{"compound": "FeNb₃Ti₂", "space_group": "R-3m, #166", "method": "revTPSS", "average DOS within approximately ±0.4 eV of the Fermi level [states/eV per atom]": 0.893}
{"compound": "W2SiP", "space_group": "P4mm", "method": "AM05", "average DOS within approximately ±0.2 eV of the Fermi level [states/eV per atom]": 0.286, "mean carrier speed at the Fermi energy [10⁵ m/s]": 6.320}
{"compound": "Sn₂V₂ZrHf", "space_group": "Cmcm, #63", "method": "r²SCAN", "theoretical band gap [eV]": 0.0}
{"compound": "WSeS", "space_group": "P-6m2, #187", "system": "(2+2) SL", "method": "r²SCAN+D3(BJ)", "density [g cm⁻³]": 8.504, "average distance from each atom to its closest neighbor [angstrom]": 2.467, "cell length a [angstrom]": 3.229, "cell length c [angstrom]": 12.75, "average distance d_avg from Se to the 3 nearest atoms [angstrom]": 2.516, "average distance d_avg from S to the 3 nearest atoms [angstrom]": 2.419}
{"compound": "BS", "space_group": "Fm-3m, #225", "method": "RPA@r²SCAN", "ΔE relative to R3m [meV per atom]": 1317}
{"compound": "Pb₂Y₅O₁₂", "space_group": "C2/m, #12", "method": "r²SCAN", "lowest zone-center optical phonon frequency (negative if imaginary) [cm-1]": 70.53}
{"compound": "Y3TiB8", "space_group": "P6/mmm", "method": "PET-OMAD-S (machine-learned potential)", "bulk modulus [GPa]": 175}
{"compound": "Mn5Fe", "space_group": "P-62m", "method": "MACE-MPA-0 (machine-learned potential)", "volume [Å^3/atom]": 11}
{"compound": "In₂ZnCl₄", "space_group": "C2/m, #12", "method": "HSE06", "electron band mass [mₑ]": 0.62}
{"compound": "Cs₂N₃I", "space_group": "P4/mbm, #127", "method": "SevenNet-l3i5 (machine-learned potential)", "formation energy [eV atom⁻¹]": -0.7}
{"compound": "Ta₂BaK₂O₇", "space_group": "I4/mmm, #139", "system": "lattice parameters set to K₂SrTa₂O₇ values", "method": "r²SCAN+D3(BJ)", "theoretical band gap [eV]": 2.6}
{"compound": "Ga₂In₂AsSb₃", "space_group": "P3m1, #156", "method": "r²SCAN", "cell length a [angstrom]": 4.398, "cell length c [angstrom]": 14.56, "density [g cm⁻³]": 5.510, "average distance from each atom to its closest neighbor [angstrom]": 2.681}
{"compound": "CdAg₂SiSSe₃", "space_group": "Cm, #8", "method": "HSE06", "theoretical Eg (direct) [eV]": 1.598}
{"compound": "GaNi₂Co", "space_group": "P4/mmm, #123", "system": "uniaxial strain ∥ [001]: -3%", "method": "HSE06", "remark": "doubtful", "lowest zone-center optical phonon frequency (negative if imaginary) [cm-1]": 130.1}
{"compound": "AlNi₃", "space_group": "I4/mmm, #139", "method": "OFR2", "average DOS within approximately ±0.2 eV of the Fermi level [states/eV per atom]": 1.308, "mean carrier speed at the Fermi energy [10⁵ m/s]": 1.807}
{"compound": "AuRbS₂", "space_group": "P4/mbm, #127", "method": "PBEsol", "orientationally averaged electronic relative permittivity εr,∞": 6.317, "n∞ (orientational average)": 2.513}
{"compound": "GaIn₄AsP₄", "space_group": "R3m, #160", "method": "HSE06", "theoretical Eg (direct) [eV]": 0.864, "direction-averaged hole mass mh (harmonic mean) [mₑ]": 0.182}
{"compound": "Cs2Hg3Zr2S8", "space_group": "P-1", "method": "MACE-MPA-0 (machine-learned potential)", "bulk modulus [GPa]": 12}
{"compound": "ZnCd₃S₃Te", "space_group": "P3m1, #156", "system": "(0001) biaxial strain, ε∥ = +3%, ε⊥ = 0", "method": "r²SCAN", "lowest zone-center optical phonon frequency (negative if imaginary) [cm-1]": 28.06}
{"compound": "BiBa₂Sb₂", "space_group": "Immm, #71", "method": "MACE-MPA-0 (machine-learned potential)", "lowest zone-center optical phonon frequency (negative if imaginary) [cm-1]": 43.65}
{"compound": "In₂La₃Si", "space_group": "P-3m1, #164", "method": "MACE-MPA-0 (machine-learned potential)", "single-crystal elastic constant C44 [GPa]": 16.69, "Poisson's ratio νH in the Hill approximation": 0.361, "longitudinal sound velocity vl (polycrystalline) [km/s]": 3.424, "transverse acoustic velocity vT in polycrystalline form [km/s]": 1.597, "Debye temperature (elastic) [K]": 174.6}
{"compound": "Al₂Ag₂SSe₃", "space_group": "C2, #5", "method": "r²SCAN+rVV10", "electron band mass [mₑ]": 0.19}
{"compound": "Ta2Nb2AsP3", "space_group": "Pmm2", "method": "r²SCAN", "formation energy [eV atom⁻¹]": -1.0}
{"compound": "MgTaAu2", "space_group": "Pmmm", "method": "r²SCAN", "average DOS within approximately ±0.2 eV of the Fermi level [states/eV per atom]": 0.551, "mean carrier speed at the Fermi energy [10⁵ m/s]": 6.781, "G_Hill [GPa]": 50.66, "Young's modulus E in the Hill approximation [GPa]": 135.2, "Poisson's ratio νH in the Hill approximation": 0.334, "longitudinal sound velocity vl (polycrystalline) [km/s]": 3.763}
{"compound": "AlGa₄P₂Sb₃", "space_group": "Cm, #8", "method": "PET-MAD-S 1.6 (machine-learned potential)", "formation energy [eV atom⁻¹]": -0.3}
{"compound": "AlGa₂P₂As", "space_group": "I-4m2, #119", "method": "PBEsol", "theoretical Eg (direct) [eV]": 1.348}
{"compound": "ScSeF", "space_group": "C2/m, #12", "system": "(001) in-plane biaxial strain of +2.25%", "method": "vdW-DF", "lowest zone-center optical phonon frequency (negative if imaginary) [cm-1]": 82.02}
{"compound": "zincblende MgTe", "method": "PBEsol+D3(BJ)-ATM", "remark": "without LO-TO splitting", "top zone-centre optical mode [cm-1]": 250, "experimental value": "MgTe (phase not stated): zone-centre TO phonon 235 cm⁻¹ (300 K, Raman spectroscopy)"}
{"compound": "AlCuNi", "space_group": "Cmcm, #63", "method": "HSE06", "Debye temperature (elastic) [K]": 458.6}
{"compound": "ZnIrLa", "space_group": "P-6m2, #187", "system": "uniaxial ε_[1-100] = +2.4%, ε⊥ = 0", "method": "HSEsol", "theoretical band gap [eV]": 0.0}
{"compound": "3R-AlCuO₂", "method": "r²SCAN+D4", "theoretical band gap [eV]": 2.3}
{"compound": "RuPd5", "space_group": "P-62m", "system": "+3% uniaxial strain along [11-20], other dimensions held", "method": "r²SCAN+rVV10", "theoretical band gap [eV]": 0.0}